crystal; system; theory; remark; mean abs(C_Q) of O-17 over all sites [MHz]; mean absolute ¹⁷O C_Q of the 62 OM3 sites (M = metal) [MHz]; mean absolute ¹⁷O C_Q of the 33 OM4 sites (M = metal) [MHz]
InGaZnO4 (amorphous, low density, 5.24 g/cm³); 96 O atoms, sample 5, generated by quenching, no defect introduced; r2SCAN; "such values missed their lab check; a learned potential made the glass"; 4.03; 4.80; 2.57